Simulation summary

Crystal & Space group & Case & Functional & Lattice constant a [Å] & Lattice constant b [Å] & Lattice constant c [Å] & Mean distance from the doped site to its 6 nearest neighbours [Å] & Change in volume per atom [%] \\
\hline
monoclinic Y₄GeBiSe₂ & P2/m, #10 & P dopant on a Bi site, 1 in 4 & r2SCAN & 7.227 & 4.184 & 7.277 & 2.834 & -2.027 \\